| crystal | space group | case | method | result |
|---|---|---|---|---|
| monoclinic Na6BiSbO8 | P2, #3 | under biaxial strain of -4.5% in the (100) plane, other dimensions fixed | PBEsol | energy relative to the unstrained structure 29.56 meV per atom; average of the two in-plane principal stresses (tension taken as positive) -8.858 GPa |
| cubic BaTiO3 | Pm-3m | +3% biaxial strain in the (001) plane | rigid-ion Morse (force field) | energy relative to the unstrained structure 13.70 meV per atom; average of the two in-plane principal stresses (tension taken as positive) 5.479 GPa |
| orthorhombic NiCoPt2 | Cmmm, #65 | under biaxial strain of +2% in the (010) plane, other dimensions fixed | MACE-MPA-0 (machine-learned potential) | energy relative to the unstrained structure 16.18 meV per atom; average of the two in-plane principal stresses (tension taken as positive) 9.069 GPa |
| wurtzite ZnO | P63mc | +1.5% shear strain between [11-20] and [0001] | Tersoff (force field) | energy relative to the unstrained structure 0.357 meV per atom; shearing stress (τ) 0.642 GPa |